Computed values

RPBE//rev-vdW-DF2 predicts that the reaction CFC(O)O* → CC(O)O* + F* on Ru(0001) (remark: not checked against measurements) has a reaction energy (each species adsorbed separately) of -0.92 eV.

optB88-vdW//rev-vdW-DF2 predicts that the reaction Mo(CH2CHCH2)Cp(CO)2* → Mo(CH2CHCH)Cp(CO)2* + H* on Mo(110) (remark: this method puts whole depositions too far uphill) has a reaction energy (each species adsorbed separately) of -1.14 eV.